Calculated properties

With DFT (r2SCAN), we obtain for trigonal PdPt5 (space group P-3m1) a modulus of rigidity of 60 GPa and a Young's modulus of 167 GPa.
With DFT (r2SCAN), we obtain for MnGa6 (space group P21/m) a modulus of rigidity of 25 GPa and a Young's modulus of 67 GPa.
Calculations on orthorhombic VSbO5 (space group P212121) with DFT (r2SCAN) yield a modulus of rigidity of 47 GPa and a Young's modulus of 115 GPa.
Calculations on orthorhombic K3LiMgAlSbAs2 (space group Ibam) with r2SCAN+rVV10 yield a modulus of rigidity of 18 GPa and a Young's modulus of 45 GPa.
Calculations on monoclinic Cs3Bi2Ta3O12 (space group C2/m) with r2SCAN+rVV10 yield a modulus of rigidity of 26 GPa and a Young's modulus of 67 GPa.
With r2SCAN+rVV10, we obtain for orthorhombic Ra3ZnTe4 (space group Pnma) a modulus of rigidity of 12 GPa and a Young's modulus of 32 GPa.
With DFT (r2SCAN), we obtain for tetragonal Ta2As (space group P4/nmm) a modulus of rigidity of 79 GPa and a Young's modulus of 194 GPa.
Calculations on cubic Sc6Pd16Al7 (space group Fm-3m) with DFT (r2SCAN) yield a modulus of rigidity of 52 GPa and a Young's modulus of 138 GPa.
With DFT (r2SCAN), we obtain for monoclinic lithium metavanadate (LiVO3) (space group C2/c) a modulus of rigidity of 15 GPa and a Young's modulus of 37 GPa.
Calculations on tetragonal VPt8 (space group I4/mmm) with DFT (r2SCAN) yield a modulus of rigidity of 89 GPa and a Young's modulus of 240 GPa.
Calculations on rhombohedral SrGa2P2 (space group R-3m) with r2SCAN+rVV10 yield a modulus of rigidity of 50 GPa and a Young's modulus of 121 GPa.
Calculations on rhombohedral Sr6YAl(BO3)6 (space group R-3) with DFT (r2SCAN) yield a modulus of rigidity of 50 GPa and a Young's modulus of 128 GPa.
With DFT (r2SCAN), we obtain for cubic Ba2ZnTaO6 (space group Fm-3m) a modulus of rigidity of 55 GPa and a Young's modulus of 144 GPa.
With DFT (r2SCAN), we obtain for Th3TiN4 (space group Pmmm) a modulus of rigidity of 103 GPa and a Young's modulus of 262 GPa.
With DFT (r2SCAN), we obtain for tetragonal InTi2OTe2 (space group P4/mmm) a modulus of rigidity of 21 GPa and a Young's modulus of 55 GPa.
Calculations on monoclinic Ga6Ge2BiAs3 (space group Cm) with DFT (r2SCAN) yield a modulus of rigidity of 27 GPa and a Young's modulus of 70 GPa.
With DFT (r2SCAN), we obtain for cubic Hf15ReC16 (space group Im-3m) a modulus of rigidity of 191 GPa and a Young's modulus of 457 GPa.
Calculations on BeV2O6 (space group C2) with r2SCAN+U yield a modulus of rigidity of 22 GPa and a Young's modulus of 47 GPa.
With DFT (r2SCAN), we obtain for trigonal Zr36Cd15In3N19 (space group P3m1) a modulus of rigidity of 77 GPa and a Young's modulus of 194 GPa.
With DFT (r2SCAN), we obtain for tetragonal CsSr2LaRu8As8 (space group P4/mmm) a modulus of rigidity of 40 GPa and a Young's modulus of 101 GPa.
With DFT (r2SCAN), we obtain for triclinic La3GdW6O24 (space group P1) a modulus of rigidity of 25 GPa and a Young's modulus of 66 GPa.
With DFT (r2SCAN), we obtain for hexagonal Li2B6C15N3 (space group P-62m) a modulus of rigidity of 89 GPa and a Young's modulus of 217 GPa.
Calculations on ZrPdZn (space group P63/mmc) with DFT (r2SCAN) yield a modulus of rigidity of 47 GPa and a Young's modulus of 127 GPa.
Calculations on spinel-type lithium molybdate with DFT (r2SCAN) yield a modulus of rigidity of 40 GPa and a Young's modulus of 101 GPa.